With r2SCAN+U, we obtain for CoLi4Mn3O16P4 (No. 6) a maximum on-site magnetic moment of 4.23 Bohr magnetons, a spontaneous magnetization of 0.08 T and a ferromagnetic stabilization energy relative to the lowest competing magnetic order of -13 meV per magnetic atom. Calculations on zinc oxysulphate (Zn3O(SO4)2) (No. 11) with HSE06 yield a calculated E_g (direct) of 5.62 eV. Calculations on MgMn2Sb2 (No. 164) with Boltzmann equation in r2SCAN yield an off-diagonal fraction κ_OD/κ_L at 300 K (BTE, r2SCAN) of 8.71 % and a mean relative phonon linewidth at 300 K (BTE, r2SCAN) of 5.18 %. Calculations on AuNa2Sb (No. 63) with HSE06 yield a calculated band gap E_g of 0.7 eV. With r2SCAN, we obtain for FeRh4Si2 (No. 166) (remark: the magnetic order is undecided) a net magnetization of 0.6 Bohr magnetons per atom. Calculations on IO6PbRb (No. 149) with an independent-particle absorption spectrum (r2SCAN, shifted to HSE06's gap) yield a calculated absorption onset relative to the band gap of 0.85 eV, a Δn(589 nm) of 0.117 and a n(589 nm) of 1.83. Calculations on Au2BaO4 (No. 88) with r2SCAN yield a net magnetization of 0.0 Bohr magnetons per atom. With r2SCAN, we obtain for Ag2Au7 (No. 162) a density of 16.85 g cm⁻³, an energy relative to competing phases of 12 meV atom⁻¹, a cohesive energy per atom of 3.34 eV/atom and a density of states at the Fermi energy of 0.26 per eV per atom.